DFT results

A Cl atom (bonded to Si of the surface) of reacted NbCl5 (split into Cl3Nb (on Ni and Si), Cl (on Si) and Cl (on Ni and Si)) on bare NiSi (010) substrate (Pnma axes, b < a, c) (adsorbate coverage of 0.89 per nm²) was studied in r²SCAN on r²SCAN+rVV10 geometries (remark: the thin slab distorts; the surface is metastable, as it has a lower form; other products may be lower), where its ground-state Bader charge of Cl equals -0.73 e, its final-state Bader charge of Cl, including the core-hole charge equals -0.07 e and its Bader electrons gained by the adsorbate upon core-hole creation (overestimates the charge transfer) equals 0.47.